| Crystal | Symmetry | Case | experimental value | Functional | Remark | Specific surface energy [J/m2] |
|---|---|---|---|---|---|---|
| LaHo3S6(20-1) | No. 11 | - | - | r2SCAN | - | 0.70 |
| Sc4HgS2 | Cmcm | (131) surface | - | r2SCAN | - | 1.12 |
| ZnGaAlS4(103) | No. 82 | - | - | r2SCAN | - | 0.71 |
| L10 TiGa(101) | No. 123 | - | - | r2SCAN | - | 1.71 |
| ZnAuGaS3(110) | No. 1 | - | - | r2SCAN+rVV10 | perhaps lowered by a distortion | 0.53 |
| chromium dinitride(10-11) | No. 194 | NSP calculation | - | r2SCAN | may be polar | 2.79 |
| Ge5Te6(0001) | No. 166 | - | - | r2SCAN+D4 | - | 0.15 |
| MgAl2SiN4(210) | No. 31 | - | - | r2SCAN+rVV10 | - | 2.53 |
| Zr4MoN4(100) | No. 87 | - | - | r2SCAN | - | 2.18 |
| Rb2N2Cl(10-1) | No. 12 | - | - | r2SCAN+rVV10 | - | 0.23 |
| Ti3NbMn3 | P-6m2 | (0001) surface | - | r2SCAN | - | 2.21 |
| Fe3Rh(311) | No. 123 | - | - | r2SCAN | - | 2.56 |
| In4S | I4/m | (110) surface | - | r2SCAN+rVV10 | - | 0.21 |
| Ba3SrMg2Si4O14(111) | No. 8 | - | - | r2SCAN | - | 0.98 |
| SrPd4Sb2(100) | No. 136 | - | - | r2SCAN | - | 0.93 |
| La2Al2Ge3(111) | No. 12 | - | - | r2SCAN+rVV10 | - | 1.01 |
| Pt7Cu5(011) | No. 25 | - | - | r2SCAN+rVV10 | - | 2.12 |
| YBi3O6(14-50) | No. 148 | - | - | r2SCAN | - | 0.42 |
| Sc4AlN3(0001) | No. 194 | - | - | r2SCAN | - | 1.89 |
| WZ indium(III) phosphide(10-13) | - | - | InP (F-43m): surface energy = 0.86 J/m² (single crystal, (110) face, indentation bend fracture) | r2SCAN | - | 0.80 |
| SrLaMnSbO6(111) | No. 7 | - | - | r2SCAN | - | 0.93 |
| ilmenite sodium niobium oxide(0001) | - | - | - | r2SCAN+rVV10 | - | 0.57 |
| Ba2CdTeO6(01-12) | No. 148 | - | - | r2SCAN | may be polar | 1.15 |
| double perovskite Sr2LuBiO6(111) | - | - | - | r2SCAN+rVV10 | - | 1.45 |
| Cs2Ti2O5 | C2/m | (001) surface | - | r2SCAN | - | 0.24 |
| η2-CuAl(51-1) | - | - | - | r2SCAN | - | 1.44 |
| Fe3Al13 | R3c | (10-10) surface, no spin | - | r2SCAN | - | 1.46 |
| MgCdSn2P4 | I-4 | (103) surface | - | r2SCAN+rVV10 | may be polar | 0.96 |
| paralaurionite (lead hydroxide chloride) | - | (001) facet | - | r2SCAN+rVV10 | - | 0.25 |
| Sr2Ni | C2/m | (001) surface | - | r2SCAN | - | 0.30 |
| Ba2In2Se5(100) | No. 61 | - | - | r2SCAN | - | 0.37 |
| TiW4(11-1) | No. 12 | - | - | r2SCAN | - | 3.57 |